compound	case	theory	remark	result
Ir(acac)(CO)2(ads) → Ir(CH3C(O)CC(CH3)O)(CO)2(ads) + H(ads) on Ir(211) at a preadsorbed CO coverage of 7.7 nm⁻²	1.82 nm² cell, acac: acetylacetonate	r²SCAN+rVV10//rev-vdW-DF2	the same calculation in rev-vdW-DF2 missed its lab check on clean surfaces' barriers; the barrier may be far too high, as the path may not begin at the reactant's lowest pose	transition-state energy relative to the gas-phase reactant -1.98 eV; ΔETS relative to the clean surface (gas-phase reference for both) 2.01 eV
the reaction Ru(CH2CHCHCH2)(PhEt)* → Ru(CH2CHCCH2)(PhEt)* + H* on Ru(10-15) precovered with 11.8 H per nm²	1.69 nm² cell, PhEt: ethylbenzene	optB88-vdW//rev-vdW-DF2	the same calculation in rev-vdW-DF2 missed its lab check on clean surfaces' barriers	transition-state energy relative to the gas-phase reactant -1.95 eV
CH3CH(CH3)OH* → CH3C(CH3)OH* + H* on Mo(110) already carrying 10.7 × 10¹⁴ O adatoms/cm²	in-plane cell area 1.12 nm²	RPBE//rev-vdW-DF2	the layer has a lower arrangement that the search missed; any barrier to entering the layer is left out	transition-state energy relative to the gas-phase reactant 1.48 eV
CH3CH2I(ads) → C2H5(ads) + I(ads) on Rh(111) with 1.3 nm⁻² of preadsorbed hexafluoroacetylacetonate	1.57 nm² cell, hfac: hexafluoroacetylacetonate	r²SCAN+rVV10//rev-vdW-DF2	the same calculation in rev-vdW-DF2 missed its lab check on clean surfaces' barriers; any barrier to entering the layer is left out; the slab's lower magnetic state isn't used; further bonds break past the saddle	transition-state energy relative to the gas-phase reactant -1.49 eV